DFT results

With DFT-r2SCAN, we obtain for Ba on Al's site in InAl3P4 (P-43m) (an ordered alloy) (remark: this charge state isn't settled) a nearest-neighbor Ba-P distance (charge state +1) of 2.91 angstrom and a magnitude of the Ba displacement from its lattice site for defect charge +1 of 0.67 angstrom.